Computed values

Crystal & Space group & System & Method & Remark & Result \\
\hline
PSr2 (11-20) & R-3m & 8.8 Å slab & r2SCAN+SOC & - & surface energy 0.61 J/m^2 \\
Co2Fe3Mn (100) & Cmmm & 7.9 Å slab & DFT (r2SCAN) & - & theoretical energy band gap 0.00 eV \\
O4SnV & Cmmm & - & DFT (PBEsol) & - & G_VRH 105.9 GPa; isotropic Young's modulus in the Voigt–Reuss–Hill (VRH) scheme 274.0 GPa; largest atomic spin magnetic moment 0.852 Bohr magnetons; Poisson's ratio from the Hill-averaged bulk and shear moduli 0.293; vL (polycrystal) 7.824 km/s; polycrystalline shear wave velocity 4.231 km/s \\
GeLaNi (100) & P4/nmm & 8.4 Å slab & BLYP & - & mean density of states in a window of roughly ±0.2 eV centred on EF 0.858 states/eV per atom \\
PdAu3In3Sn3 & P3m1 & neutral Au vacancy (next to 1 Au, 1 In and 6 Sn), 30-atom cell, from the pure elements & DFT (PBEsol) & - & energy of formation 1.06 eV \\
Co4PdNi & Amm2 & (010) surface, 3.8 Å film & hybrid DFT (HSE06) & doubtful: it includes the strain energy of another functional's geometry & surface energy 1.42 J/m^2 \\
tetragonal F6InKRb2 & - & Ge_In defect, 1/4 substitution & DFT (r2SCAN) & - & energy of substitution 2.60 eV \\
La2Ag3Cu2 & C2/m & neutral N interstitial, 28-atom cell, from the pure elements & PET-OMAD-S (machine-learned potential) & - & energy of formation -1.23 eV \\
Ca2Ti3O8 & C2/m & (110) surface, 15.7 Å film & BEEF-vdW & doubtful: it includes the strain energy of another functional's geometry & surface energy 0.81 J/m^2 \\
CsS2Sc (11-20) & P6_3/mmc & 3.8 Å slab & HISS & - & IP 5.86 eV \\
AlGa6Sb7 & P1 & - & DFT (PBEsol) & - & cell parameter a 4.331 Å; unit cell dimension b 9.651 Å; lattice constant c 10.59 Å \\
CeGe2InLa & Cmmm & - & DFT (PBEsol) & - & net spin moment 0.12 μB/atom \\